{"formula": "Cu2CdGeSe2Te2", "sg": "Fmm2", "xc": "OFR2", "electronic DOS in a window of about ±0.4 eV centered on the Fermi energy [states/eV per atom]": 0.136}
{"formula": "MgLaSn", "sg": "P63/mmc, hexagonal", "case": "neutral magnesium vacancy, 36 atoms/cell", "xc": "HISS", "electronic DOS in a window of about ±0.4 eV centered on the Fermi energy [states/eV per atom]": 0.407}
{"formula": "GaB4P5", "sg": "R3m", "case": "Al substituting for Ga, 1 in 4", "xc": "HSE06 hybrid DFT", "electronic DOS in a window of about ±0.4 eV centered on the Fermi energy [states/eV per atom]": 0.036}
{"formula": "Rh2Cu", "sg": "P-3m1, trigonal", "case": "zinc on the copper site, 1/9 substitution", "xc": "r2SCAN meta-GGA", "electronic DOS in a window of about ±0.4 eV centered on the Fermi energy [states/eV per atom]": 1.141}
{"formula": "TiCoPdGa", "sg": "F-43m, cubic", "xc": "r2SCAN-L", "electronic DOS in a window of about ±0.4 eV centered on the Fermi energy [states/eV per atom]": 0.548, "spin polarisation near the Fermi level [%]": 0.27, "max. atomic spin moment m_s [μB]": 1.363}
{"formula": "D022 TaPd3", "sg": "I4/mmm", "case": "Ni substituting for Ta, 1 in 9", "xc": "DFT (PBEsol)", "electronic DOS in a window of about ±0.4 eV centered on the Fermi energy [states/eV per atom]": 0.492, "spin polarisation near the Fermi level [%]": -4.22, "total spin magnetic moment of the cell [μB]": 1.387, "max. atomic spin moment m_s [μB]": 0.744}
{"formula": "CaMg3Bi3", "sg": "R-3, rhombohedral", "case": "neutral antisite calcium on the magnesium sublattice, 28 atoms/cell", "xc": "r2SCAN meta-GGA", "electronic DOS in a window of about ±0.4 eV centered on the Fermi energy [states/eV per atom]": 0.500}
{"formula": "α-tantalum hemicarbide", "sg": "P-3m1, trigonal", "xc": "r2SCAN+SOC", "electronic DOS in a window of about ±0.4 eV centered on the Fermi energy [states/eV per atom]": 0.220}
{"formula": "ScFe2CP", "sg": "Cmcm, orthorhombic", "case": "titanium on the scandium site, 1/6 substitution", "xc": "DFT (PBEsol)", "electronic DOS in a window of about ±0.4 eV centered on the Fermi energy [states/eV per atom]": 0.596}
{"formula": "NbVW2", "sg": "F-43m, cubic", "case": "iron on the tungsten site (next to 4 V and 4 W), Fe doping level: 25%", "xc": "r2SCAN+rVV10", "electronic DOS in a window of about ±0.4 eV centered on the Fermi energy [states/eV per atom]": 0.610}
{"formula": "TiCr2", "sg": "Fd-3m, cubic", "case": "molybdenum on the chromium site, 1/16 substitution", "xc": "DFT (PBEsol)", "electronic DOS in a window of about ±0.4 eV centered on the Fermi energy [states/eV per atom]": 0.681}
{"formula": "full-Heusler HfNi2Sn", "sg": "Fm-3m, cubic", "case": "tantalum on the hafnium site, 1/8 substitution", "xc": "HSE06 hybrid DFT", "electronic DOS in a window of about ±0.4 eV centered on the Fermi energy [states/eV per atom]": 0.294}
{"formula": "BaZn2Bi2", "sg": "I4/mmm, tetragonal", "xc": "HSE06 hybrid DFT", "electronic DOS in a window of about ±0.4 eV centered on the Fermi energy [states/eV per atom]": 0.225}
{"formula": "Nb2Pt9Al", "sg": "P4/mmm, tetragonal", "xc": "r2SCAN+D3(BJ)", "electronic DOS in a window of about ±0.4 eV centered on the Fermi energy [states/eV per atom]": 0.684}
{"formula": "TaNbW2", "sg": "F-43m, cubic", "xc": "DFT (PBEsol)", "electronic DOS in a window of about ±0.4 eV centered on the Fermi energy [states/eV per atom]": 0.679}
{"formula": "NiAs-type PtSn", "sg": "P63/mmc", "xc": "r2SCAN meta-GGA", "electronic DOS in a window of about ±0.4 eV centered on the Fermi energy [states/eV per atom]": 0.334}
{"formula": "AuGa2Se4", "sg": "P-42m, tetragonal", "case": "silicon on the gallium site, 1/8 substitution", "xc": "HSE06 hybrid DFT", "electronic DOS in a window of about ±0.4 eV centered on the Fermi energy [states/eV per atom]": 0.369}
{"formula": "Ti2Nb3CN4", "sg": "P-6m2, hexagonal", "case": "neutral carbon vacancy, 40 atoms/cell", "xc": "v2-sregTM", "electronic DOS in a window of about ±0.4 eV centered on the Fermi energy [states/eV per atom]": 0.448}
{"formula": "CaZn4Ge3", "sg": "P4/mmm, tetragonal", "case": "neutral oxygen interstitial, 32 atoms/cell", "xc": "HSE06 hybrid DFT", "remark": "doubtful", "electronic DOS in a window of about ±0.4 eV centered on the Fermi energy [states/eV per atom]": 0.165}
{"formula": "Sc3Zr5N8", "sg": "R-3m, rhombohedral", "xc": "OFR2", "electronic DOS in a window of about ±0.4 eV centered on the Fermi energy [states/eV per atom]": 0.275}
{"formula": "ZrCu2Sn", "sg": "P63/mmc, hexagonal", "case": "neutral hydrogen interstitial, 32 atoms/cell", "xc": "r2SCAN meta-GGA", "electronic DOS in a window of about ±0.4 eV centered on the Fermi energy [states/eV per atom]": 0.336}
{"formula": "Mg2TiRh4In", "sg": "P4/mmm, tetragonal", "case": "neutral indium vacancy, 32 atoms/cell", "xc": "r2SCAN+D3(BJ)", "electronic DOS in a window of about ±0.4 eV centered on the Fermi energy [states/eV per atom]": 0.374}
{"formula": "Hf4NbC5", "sg": "C2/m", "case": "neutral Hf vacancy (site 1 of 2), 30-atom cell", "xc": "HSE06 hybrid DFT", "electronic DOS in a window of about ±0.4 eV centered on the Fermi energy [states/eV per atom]": 0.263}
{"formula": "Mo3Ir", "sg": "Pm-3n, cubic", "case": "platinum on the iridium site, 1/8 substitution", "xc": "HSE06 hybrid DFT", "electronic DOS in a window of about ±0.4 eV centered on the Fermi energy [states/eV per atom]": 0.885}
{"formula": "YNiAl5", "sg": "P4/mmm, tetragonal", "xc": "HSE06 hybrid DFT", "electronic DOS in a window of about ±0.4 eV centered on the Fermi energy [states/eV per atom]": 0.265, "G_H [GPa]": 72.27, "modulus of elasticity (Hill average) [GPa]": 173.4, "single-crystal elastic constant C11 [GPa]": 216.4, "single-crystal elastic constant C12 [GPa]": 30.38, "single-crystal elastic constant C13 [GPa]": 37.32}
{"formula": "Zr2CoNiGe2", "sg": "P-4m2, tetragonal", "xc": "r2SCAN meta-GGA", "electronic DOS in a window of about ±0.4 eV centered on the Fermi energy [states/eV per atom]": 0.444, "spin polarisation near the Fermi level [%]": -15.35, "max. atomic spin moment m_s [μB]": 1.230}
{"formula": "Ba2AgZn4Al3", "sg": "P-4m2, tetragonal", "case": "cadmium on the silver site, 1/4 substitution", "xc": "r2SCAN+rVV10", "electronic DOS in a window of about ±0.4 eV centered on the Fermi energy [states/eV per atom]": 0.495}
{"formula": "Y4InS2", "sg": "P21/m, monoclinic", "case": "gallium on the indium site, 1/4 substitution", "xc": "r2SCAN-L", "electronic DOS in a window of about ±0.4 eV centered on the Fermi energy [states/eV per atom]": 0.623}
{"formula": "TiTaRuAl5", "sg": "P4/mmm, tetragonal", "xc": "mBEEF", "electronic DOS in a window of about ±0.4 eV centered on the Fermi energy [states/eV per atom]": 0.603}
{"formula": "Nb4BC7", "sg": "P-6m2, hexagonal", "xc": "r2SCAN meta-GGA", "electronic DOS in a window of about ±0.4 eV centered on the Fermi energy [states/eV per atom]": 0.339}
{"formula": "Ta2V3Mo", "sg": "R-3m, rhombohedral", "case": "neutral antisite tantalum on the vanadium sublattice, 24 atoms/cell", "xc": "HSE06 hybrid DFT", "electronic DOS in a window of about ±0.4 eV centered on the Fermi energy [states/eV per atom]": 0.417}
{"formula": "LaNi6Si4", "sg": "P-6m2", "case": "neutral Ni vacancy (12-fold site), 33-atom cell", "xc": "optPBE-vdW", "electronic DOS in a window of about ±0.4 eV centered on the Fermi energy [states/eV per atom]": 0.584}